Simulation summary

O10Ru4Zn (P42/mnm, #136) by r2SCAN → bulk modulus 229 GPa